First-principles data

1. gallium zinc oxide (amorphous, 2 Ga per 1 Zn), Ga atom (with a share of the trapped electrons; neighbours O at 1.89, 1.95 and 1.98 Å; nearest metal Ga at 2.64 Å; 1.38 Å from the defect) at an O vacancy (charge 0; the missing O was bonded to 3 Ga; nearest metals Ga at 1.4 Å, Ga at 1.5 Å, Ga at 2.8 Å, Ga at 3.4 Å and Ga at 3.6 Å): HSE06 ΔSCF on r2SCAN geometries (remark: not checked against measurements; a learned potential made the glass; includes a lasting rearrangement of the glass) ΔEB(Ga 2p) with respect to the pristine-film Ga average -0.16 eV
2. the reaction AlH3Cl* + Cu* → AlH2Cl* + CuH* on Al/Cu-terminated θ-CuAl2(101): r2SCAN+rVV10//rev-vdW-DF2 (remark: this method puts whole depositions too far uphill) ΔEr (each adsorbed species calculated separately) -0.25 eV